DFT results

crystal & space group & case & functional & result \\
\hline
ZrZn3 & P6_3/mmc & substitutional Nb impurity at the Zr site (Nb_Zr), 1 in 6 & PET-MAD-S 1.6 (machine-learned potential) & substitution energy 0.85 eV \\
NiAu4Ag & P4/mmm & - & EAM (force field) & single-crystal elastic constant C44 50.76 GPa; isotropic Poisson ratio (VRH) 0.393; speed of sound (longitudinal, polycrystalline) 3.387 km/s; transverse acoustic velocity vT in polycrystalline form 1.421 km/s; Debye temperature derived from elastic moduli 190.0 K \\
ordered GaTe0.375Se0.625 & Cm & - & PBEsol+D3 & hole effective mass (harmonic mean over directions) 0.245 m_e \\
Zr2AuGe2 (100) & P4/mbm & 10.2 Å film & HISS & electron work function 3.64 eV \\